First-principles data

Q: What does r2SCAN-D4//ωB97X-D3(BJ) give for the gas-phase dissociative ionization e⁻ + ZnMe(NiPr2) → Zn(NiPr2) + CH3⁺ + 2 e⁻ (remark: not checked against measurements)?
A: The thermodynamic threshold (T = 0 K) is 13.20 eV.

Task: estimate the LAK ΔSCF on r2SCAN geometries result for an O atom (of a hydroxyl; neighbours Zn at 1.97 Å (which has 4 O), Ga at 2.21 Å (5 O), In at 2.25 Å (6 O); H at 0.968 Å; 0.97 Å from the defect) at interstitial H (charge +1; as a hydroxyl; nearest metals Zn at 2.5 Å, Ga at 2.7 Å, In at 2.8 Å, Zn at 2.9 Å and Zn at 3.0 Å) in low-density a-InGaZnO4 (ρ = 5.53 g/cm³) (remark: a learned potential made the glass; without the cell's charged background, about 0.2 eV higher per unit of positive charge).
Answer: O 1s core-level shift (CLS) from the mean O binding energy in the pristine film 2.17 eV

Task: estimate the ωB97M-V/C-PCM//B3LYP-D4 result for aqueous Si-O scission with HF as the etching species (Si(OSiH3)(OH)2-OSiH3 cluster for SiO2) (no further explicit waters, etchant at 1 mol/L, associative path) (remark: this method missed its lab check).
Answer: activation free energy at 25 °C (largest rise from the reactants or any earlier minimum) 104.7 kJ/mol and log10 of the reaction rate per bond in 1/s from the Eyring equation at 25 °C with 1 M etchant -5.5

Task: estimate the harmonic transition-state theory on RPBE//rev-vdW-DF2 result for SiHI3* → SiHI2* + I* on Ru/Si-terminated RuSi(110) with the CsCl structure (remark: it probably has a faster way to split; DFT didn't follow the whole path).
Answer: log10 kb (s⁻¹ per site, unit coverages) at 300 °C -4.3 and log10 of the reactive uptake coefficient per gas-surface collision at T = 300 °C -9.6

Task: estimate the HSE06 ΔSCF on r2SCAN+rVV10 geometries result for a Mo atom (in ClMoO2; bonded to 2 O and Cl, and to 2 Ge of the surface) of the adsorbed product of the step MoO2Cl2 → MoO2Cl* + Cl* on bare (100)-oriented germanium surface with asymmetric dimers in a primitive (2×2) pattern (at a coverage of 0.78/nm²) (remark: not checked against measurements; the product may have lower forms; less sure, as electrons probably drifted into a level that the hole pulls down; less sure for a transition metal in a compound).
Answer: ΔBE(Mo 3d5/2) vs. Mo bonded to 2 O and 2 Cl in MoO2Cl2(g) -4.79 eV

Q: What does harmonic transition-state theory on r2SCAN+rVV10//rev-vdW-DF2 give for the reaction Mo(NH2)(OH)* → Mo(NH)(OH)* + H* on Mo/N-terminated β-Mo2N(001) (remark: the same calculation in rev-vdW-DF2 missed its lab check on barriers; the program warned about an electronic state)?
A: The log10 of the forward rate coefficient in s⁻¹ at 200 °C is 2.8, the log10 of the forward rate coefficient in s⁻¹ at 300 °C is 4.7, the log10 of the forward rate coefficient in s⁻¹ at 400 °C is 6.0 and the log10 kb (s⁻¹ per site, unit coverages) at 300 °C is 1.1.

Q: What does r2SCAN+rVV10 give for the reaction Si-N + H2S → Si-SH + H-N of one molecule with one Si-N bond in a-SiN:H with 20 at.% H (Si44N62H26 model) (at one 1.77 Å bond picked as typical, with the attacked Si bonded to 1 H and 3 N, and the leaving N to 3 Si at angles of 106° and 126° to the bond, before the molecule comes) (remark: the glass is a bond-switching model)?
A: The atoms-in-molecules (AIM) charge on the Si undergoing attack is 2.98 e and the atoms-in-molecules (AIM) net charge of the leaving nitrogen is -2.31 e.

Task: estimate the r2SCAN+rVV10 result for the removal of one surface atom as SiCl4(g) on HCl/Si(100) at a coverage of 6.8 HCl per nm², starting from the clean p(2×2) buckled-dimer surface (1.18 nm² supercell) (remark: not checked against measurements; a rebuilt layer, which a real surface needn't reach; an upper bound).
Answer: removal energy at the easiest site found, with any ligands taken from the surface 2.67 eV

Q: What does harmonic transition-state theory on RPBE//rev-vdW-DF2 give for the reaction Ti(N(CH3)2)3(Cp)* → Ti(cyclo[CCHCHCHCH])(N(CH3)2)3* + H* on Si-terminated TiSi(210) (axes b < c < a) (remark: the barrier may be too low, as DFT didn't follow the whole path; the reactant is unbound in this method, so this means little)?
A: The log10 of the forward rate coefficient in s⁻¹ at 200 °C is 0.2, the log10 of the forward rate coefficient in s⁻¹ at 300 °C is 2.3 and the log10 of the forward rate coefficient in s⁻¹ at 400 °C is 3.9.

Task: estimate the r²SCAN result for interstitial H in amorphous In-Ga oxide (In:Ga = 1:2) (mean over O sites bonded to 4 Ga) (remark: a learned potential made the glass; not checked against measurements).
Answer: ΔE vs the average O site for the +1 charge state 0.43 eV

Task: estimate the DD-RSH-CAM result for W replacing Al in YAG (Y3Al5O12) (substitutional site 16a, coordination number 6 with O ligands, mean bond length at the site 1.92 Å).
Answer: emission FWHM at 300 K for hole capture in charge state +1 0.78 eV

Task: estimate the transition-state theory on rev-vdW-DF2//r2SCAN+rVV10 result for the reaction H* + H* → H2(g) (recombinative desorption) at two neighbouring top atoms (Si-H and Ge-H) on H-covered Si(111) (1.15 nm² cell) (remark: r2SCAN+rVV10 missed its lab check on barriers).
Answer: log10 of the rate coefficient for crossing the barrier, in s⁻¹, at 400 °C 0.3, log10 of the rate coefficient for crossing the barrier, in s⁻¹, at 600 °C 3.4, log10 of the rate coefficient for crossing the barrier, in s⁻¹, at 800 °C 5.4 and log10 of the rate coefficient for crossing the barrier, in s⁻¹, at 1000 °C 6.8

Q: What does r2SCAN on HSE06 geometries give for Ge replacing Hf in monoclinic HfZrO4 in Pc, monoclinic (polar orthorhombic phase, Hf and Zr in alternate (001) planes, charge -1, spin 1/2, about C1 symmetry, nucleus: Hf with 7 O at 2.07 to 2.26 Å, 3.49 Å from the atom with the most spin) (remark: this charge is never the stable one; the isotropic part lacks core polarization)?
A: The isotropic hyperfine coupling constant of ¹⁷⁷Hf is 7.05 MHz and the ¹⁷⁷Hf dipolar HFC A_dip (A∥ = A_iso + 2A_dip) is 0.90 MHz.

Q: What does r2SCAN-D4//ωB97X-D3(BJ) give for the gas-phase dissociative ionization e⁻ + ScMe2(OH) → ScMe(OH) + CH3⁺ + 2 e⁻ (remark: not checked against measurements)?
A: The thermodynamic threshold (T = 0 K) is 12.85 eV.

Task: estimate the rev-vdW-DF2//r2SCAN+rVV10 result for the reaction [C4H9S]* + WF6 → F* + [C4H9S]WF5 at a full inhibitor layer of butanethiol (bound by BuSH → C4H9S* + ½ H2; 5.6 per nm²) on bare TiN(100) (1.78 nm² cell) (remark: not checked against measurements; other bonds change too; the reference layer relaxed to a lower form).
Answer: reaction energy from the separated reactants to the separated products 1.10 eV

Task: estimate the B2GP-PLYP-D3(BJ)//ωB97X-D3(BJ) result for the gas-phase dissociative electron attachment e⁻ + Ti(iPr)Cl3 → Ti(iPr)Cl2 + Cl⁻ (remark: not checked against measurements).
Answer: thermodynamic threshold (T = 0 K) 0.94 eV